Calculated properties

Within HSE06+SOC, holes in ZrSi2O6 [C2/c] is found to have a thermopower S with 1e+18 carriers/cm³ at 900 K of 833 μV K⁻¹, a thermopower S with 1e+19 carriers/cm³ at 900 K of 634 μV K⁻¹, a thermopower S with 1e+20 carriers/cm³ at 900 K of 436 μV K⁻¹ and a thermopower S with 1e+21 carriers/cm³ at 900 K of 238 μV K⁻¹.
Within HSE06+SOC, electron transport in KLaGeS$_4$ [#4] is found to have a thermopower S with 1e+18 carriers/cm³ at 900 K of -682 μV K⁻¹, a thermopower S with 1e+19 carriers/cm³ at 900 K of -484 μV K⁻¹, a thermopower S with 1e+20 carriers/cm³ at 900 K of -288 μV K⁻¹ and a thermopower S with 1e+21 carriers/cm³ at 900 K of -105 μV K⁻¹.
Within HSE06+SOC, p-type transport in ordered CaMgGe$_{0.5}$Si$_{0.5}$ [#99] is found to have a thermopower S with 1e+18 carriers/cm³ at 900 K of 61 μV K⁻¹, a thermopower S with 1e+19 carriers/cm³ at 900 K of 179 μV K⁻¹, a thermopower S with 1e+20 carriers/cm³ at 900 K of 269 μV K⁻¹ and a thermopower S with 1e+21 carriers/cm³ at 900 K of 94 μV K⁻¹.
Electrons in DySe2 [P4/nmm] was studied in r²SCAN+SOC (remark: The undoped crystal's own electrons and holes change the coefficient by 10 μV/K or more up to 10²¹ per cm³ at 300 K, up to 10²¹ at 600 K and up to 10²¹ at 900 K, and the second set's often at heavier doping and lower temperature too. Those values, of which some even have their sign reversed, hang on the overlap, and on giving electrons and holes the same relaxation time. r2SCAN can close a real gap), where its thermopower S with 1e+18 carriers/cm³ at 900 K equals 1 μV K⁻¹, its thermopower S with 1e+19 carriers/cm³ at 900 K equals 1 μV K⁻¹, its thermopower S with 1e+20 carriers/cm³ at 900 K equals 2 μV K⁻¹ and its thermopower S with 1e+21 carriers/cm³ at 900 K equals 3 μV K⁻¹.
Electron transport in CeHf$_7$O$_{16}$ [#1] was studied in r²SCAN+SOC (remark: The electrons are so heavy that they may hop rather than move in bands, which the calculation assumes), where its thermopower S with 1e+18 carriers/cm³ at 900 K equals -846 μV K⁻¹, its thermopower S with 1e+19 carriers/cm³ at 900 K equals -655 μV K⁻¹, its thermopower S with 1e+20 carriers/cm³ at 900 K equals -457 μV K⁻¹ and its thermopower S with 1e+21 carriers/cm³ at 900 K equals -260 μV K⁻¹.
P-type carriers in stannite Cu2ZnGeS4 was studied in HSE06+SOC, where its thermopower S with 1e+18 carriers/cm³ at 900 K equals 724 μV K⁻¹, its thermopower S with 1e+19 carriers/cm³ at 900 K equals 527 μV K⁻¹, its thermopower S with 1e+20 carriers/cm³ at 900 K equals 333 μV K⁻¹ and its thermopower S with 1e+21 carriers/cm³ at 900 K equals 165 μV K⁻¹.
Within r²SCAN+SOC, holes in Ca2Ga2Se2S3 [P-3m1] is found to have a thermopower S with 1e+18 carriers/cm³ at 900 K of 678 μV K⁻¹, a thermopower S with 1e+19 carriers/cm³ at 900 K of 482 μV K⁻¹, a thermopower S with 1e+20 carriers/cm³ at 900 K of 286 μV K⁻¹ and a thermopower S with 1e+21 carriers/cm³ at 900 K of 105 μV K⁻¹.
Within r²SCAN+SOC, p-type transport in IrGa$_3$ [#136] (remark: The undoped crystal's own electrons and holes change the coefficient by 10 μV/K or more up to 10²⁰ per cm³ at 300 K, up to 10²⁰ at 600 K and up to 10²¹ at 900 K, and the second set's often at heavier doping and lower temperature too. Those values, of which some even have their sign reversed, hang on the gap, and on giving electrons and holes the same relaxation time. HSE06 gives these bands no gap) is found to have a thermopower S with 1e+18 carriers/cm³ at 900 K of -37 μV K⁻¹, a thermopower S with 1e+19 carriers/cm³ at 900 K of -32 μV K⁻¹, a thermopower S with 1e+20 carriers/cm³ at 900 K of 24 μV K⁻¹ and a thermopower S with 1e+21 carriers/cm³ at 900 K of 134 μV K⁻¹.